DFT results

Crystal & Symmetry & System & Functional & Result \\
\hline
Al10 Ti1 W1 & No. 149 & - & PBEsol+DMFT & largest lasting moment of a d shell in the paramagnet 0.412 μB; largest instantaneous moment of a d shell 1.695 μB; mass enhancement of the quasiparticles 1.181 \\
calcite-type manganous carbonate & - & [0001] axis strained uniaxially by -2% & mBJ & magnetic moment 0.00 μB/atom \\